[DD-PBE0 on HSE06 geometries] 4H-SiC, fluorine–scandium defect pair (F_C–Sc_Si), 4H polytype, charge -1, spin 1/2, on the hexagonal site of Si and the quasi-cubic site of C, about Cs symmetry: sum of C atomic spin populations = 0.21 electrons, sum of F atomic spin populations = 0.05 electrons, sum of Sc atomic spin populations = 0.21 electrons, sum of Si atomic spin populations = 0.53 electrons